First-principles data

HSE06 run on Al6NiTa in C2, #5 finished: calculated energy gap = 0.00 eV
r2SCAN run on ZnRb2Te2 in Ibam, #72, point defect Se_Te, site fraction 1/12 finished: substitution energy E_sub = -0.35 eV
r2SCAN run on CuAg3, (110)-oriented film, thickness ≈ 8 Å, indexed as {100} in the underlying cubic cell, Au substituted for the outermost Ag (remark: doubtful) finished: electronic DOS in a window of about ±0.2 eV centered on the Fermi energy = 0.332 states/eV per atom
r2SCAN run on BaAu2GaGe in I-4m2, In substituting for Ga, 20% In finished: a-axis lattice constant = 4.650 Å, unit-cell edge length c = 10.88 Å, mean distance between the dopant and its 4 nearest neighbours = 2.767 Å, lattice volume change on a per-atom basis = 1.555 %
r2SCAN run on Zn3Rh2IrZr3 in P-62m, #189 finished: volume = 16.7 Å³/atom
HSE06 run on V5S8 in C2/m, #12, point defect Mn_V (site 3 of 3), site fraction 1/10 finished: spin polarisation near the Fermi level = 99.39 %, M_tot per cell = 20 μ_B, highest spin magnetic moment among all atomic sites = 3.624 μ_B
rVV10 run on ZrSnS4 in C2/m, sheet, 2 layers finished: electron affinity = 5.57 eV
HSE06 run on Ti4MoRu3 in P4/mmm finished: electronic DOS in a window of about ±0.4 eV centered on the Fermi energy = 0.441 states/eV per atom
r2SCAN run on La3Zn2 in I4/mmm, (101) surface, 7.3 Å film finished: E_vac − EF = 3.00 eV
HSE06 run on AgPd3S4 in P42/m, #84, point defect Se_S, site fraction 1/16 (remark: doubtful: it includes the strain energy of another functional's geometry) finished: substitution energy E_sub = 0.05 eV
HSE06 run on AlCu2BSe4 (1 0 0) in I-4, #82, 10.8 Å thick finished: IP = 6.17 eV
LDA run on CuCo2Ti3 (10-10) in P-3m1, #164, 14.5 Å thick finished: magnetic moment per atom = 0.00 μ_B/atom
r2SCAN run on wurtzite ZnS, point defect Re_Zn, site fraction 1/24 (remark: doubtful: the run may have ended in a false, metastable or unconverged electronic or spin state) finished: substitution energy E_sub = 5.11 eV
r2SCAN run on BiPtBaO6 in P312, #149, point defect S_O, site fraction 1/18 finished: electronic DOS in a window of about ±0.4 eV centered on the Fermi energy = 0.591 states/eV per atom
PBEsol run on L12 FeNi3 in Pm-3m, #221, point defect Pb_Ni, site fraction 1/24 finished: a-axis lattice constant = 3.531 Å, mean distance between the dopant and its 12 nearest neighbours = 2.607 Å, lattice volume change on a per-atom basis = 3.773 %
optB88-vdW run on Ga3Cu3Se2Te4 in Cc, #9, point defect Te_Se[0] (site 2 of 2), 24-atom cell, μi = μi(pure element) (remark: doubtful: it includes the strain energy of another functional's geometry) finished: energy of formation = 0.70 eV
AM05 run on Cd2CaCs2O4 in C2/m, #12, point defect As_O (6-fold site), site fraction 1/12 (remark: doubtful: it includes the strain energy of another functional's geometry) finished: substitution energy E_sub = 4.30 eV
HISS run on FeCrNbTa (1 1 0) in P4mm, #99, 8.6 Å thick (remark: doubtful: it includes the strain energy of another functional's geometry) finished: surface formation energy = 2.15 J m-2
optB88-vdW run on InIrO4 (1 1 0) in I41md, #109, 4.6 Å thick finished: IP = 6.52 eV
PET-MAD-S 1.6 (machine-learned potential) run on Sn2YCa in P4/mmm, #123 finished: G_Hill = 23.00 GPa, E_VRH = 59.48 GPa, c11 = 75.72 GPa, c12 = 26.20 GPa, c13 = 33.43 GPa, c33 = 98.46 GPa
LDA (VWN) run on Au2AgAl in P4/mmm, (110) surface, 8.7 Å film (remark: doubtful) finished: electronic DOS in a window of about ±0.2 eV centered on the Fermi energy = 0.338 states/eV per atom
r2SCAN run on Zr6RuBi2 in P31m, Nb substituting for Zr (14-fold site), 1 in 18 finished: a-axis lattice constant = 7.960 Å, unit-cell edge length c = 3.670 Å, mean distance between the dopant and its 2 nearest neighbours = 2.568 Å, lattice volume change on a per-atom basis = -0.840 %
BEEF-vdW run on ordered Sn0.25Si0.75Se2 in C2, #5 (remark: doubtful) finished: electron effective mass = 0.42 m_0
r2SCAN run on VMnSe3 in Pm, #6, point defect Vac_Se[0] (next to 3 V), 30 atoms/cell finished: electronic DOS in a window of about ±0.4 eV centered on the Fermi energy = 0.492 states/eV per atom, spin polarisation near the Fermi level = 0.94 %, M_tot per cell = 0.380 μ_B, highest spin magnetic moment among all atomic sites = 4.025 μ_B